interstitial O in amorphous In-Zn oxide (In:Zn = 1:1), at a site where it rests at charge 0 as a peroxide ion, with O bonded to Zn at 1.96 Å, Zn at 2.09 Å, and O bonded to Zn at 2.06 Å, In at 2.13 Å by HSE (remark: a learned potential made the glass; not checked against measurements, and a related check on crystals missed; the RPA puts such levels lower in energy; one site in one model) → E_CBM - E(0/2-) 0.48 eV
β-Ga2O3 (C2/m) with Bi on 8.33% of the Ga sites (3.2×10²¹ cm⁻³), periodic array of neutral dopants, site beside 6 O, at the undoped r2SCAN lattice, no spin-orbit coupling by LAK on r²SCAN geometries (remark: not checked against measurements) → doping-induced valence band edge shift (aligned at the host cores) -0.043 eV, band-unfolding weight of the VBM state 79 %, Bi character of the VBM 0.4 %
wurtzite BeO, interstitial iron atom (Feᵢ) by r²SCAN with HSE06 band edges (remark: a lower state may be missing; a further charge may be stable; the carriers may be the host's own; a charge may not be stable) → highest thermodynamically stable charge state 4 e
bare iridium (111) substrate, band of the C-H stretch of CH bonded to two C and Pt (2 modes per cell) at the reacting site after the step Pt(MeCp)Me3 → C9H15Pt* + H* (Pt(MeCp)Me3 dissociates at a C-H bond of the ring's methyl), cell area 1.0 nm² by r²SCAN+rVV10 (remark: not checked against measurements; the product may have lower forms) → integrated IR absorption intensity per cell, polarised along the surface normal 0.2 km/mol
4H-SiC, scandium-oxygen pair (Sc_Si–Oᵢ), 4H, q = +1, point group C1 (approximately Cs) by r²SCAN (remark: the ground state's spin is unsure) → O–C bond length at the defect 1.371 angstrom, total magnetic moment (spin contribution) 2 μB
α-quartz GeO₂ (P3₁21, trigonal), migration of the C_O–V_O pair, path: the lowest for long-range travel, charge 0 by HSE (remark: a rival form or path lies close; not checked against measurements) → activation volume for migration (positive when the barrier increases with pressure) 8.7 Å3
gas-phase reaction Ta(CH₃)₃Cl₂ + N₂H₄ → Ta(NH₂NH)(CH₃)₃Cl + HCl by PW6B95-D3(BJ)//ωB97X-D3(BJ) (remark: the same calculation in ωB97M-V missed its lab check on transition metals' reaction enthalpies) → 298 K reaction enthalpy 13.4 kJ mol⁻¹
an N vacancy near the interface of pseudomorphic Al0.5Ga0.5N on GaN(0001), 1.6 Å into the GaN from interface 1, the Ga face, (0001), of GaN against Al0.5Ga0.5N, at a site bonded to 4 Ga by HISS (remark: one site in one model; shallow levels aren't counted) → charge state with minimum formation energy at the GaN VBM 3 e, lowest-energy charge state with the Fermi level at the GaN CBM -1 e
adsorbate-free Au(100), recoil ejection of Au from the surface, kick along the outward normal to the outermost Au, 8 Au-Au bonds to the surface, 1.35 nm² cell at 0 K by r²SCAN molecular dynamics (remark: this method missed its lab check on differences between elements' cohesive energies; from the kinematics of one elastic head-on hit from behind, so not a sputtering threshold) → minimum He projectile energy E_min for the threshold recoil 55.5 eV, minimum Ne projectile energy E_min for the threshold recoil 12.9 eV, minimum Ar projectile energy E_min for the threshold recoil 7.73 eV, minimum Kr projectile energy E_min for the threshold recoil 5.18 eV, minimum Xe projectile energy E_min for the threshold recoil 4.52 eV, electron energy at which the maximum energy transfer T_max equals the threshold recoil energy 301 keV
bare α-Al₂O₃ (0001) substrate, N atom (bonded to H and 2 C, and to Al of the surface) of intact adsorbed HNEt2, at a coverage of 0.73/nm² by PBEsol ΔSCF on r²SCAN+rVV10 geometries → N 1s BE (vs. E_vac of the adsorbate-free surface, one-point calibration to experiment) 405.89 eV
zinc oxide ZnO, aluminum-copper pair (Al_Zn–Cu_Zn), ground-state configuration in each charge state by DD-r²SCAN (remark: not checked against measurements) → lowest principal value of the force dipole tensor at defect charge q = 0 (positive when it dilates the crystal) -2.8 eV, middle principal value of the elastic dipole tensor P_ij at q = 0 (positive = expands the crystal) -2.1 eV, maximum eigenvalue of the elastic dipole tensor P_ij for q = 0 (positive = expansive) -1.1 eV
orthorhombic Si₂N₂O (Cmc2₁, orthorhombic), sinoite structure (c < b < a), shear system (100)[001], all other stresses zero by r²SCAN → volume strain ε_V under 1.4% applied shear strain 0.0 %, volume strain ε_V under 3.5% applied shear strain 0.0 %, volume strain ε_V under 7% applied shear strain -0.2 %, volume strain ε_V under 10.5% applied shear strain -0.4 %, volume strain ε_V under 14% applied shear strain -0.6 %, volume strain ε_V under 17.5% applied shear strain -1.0 %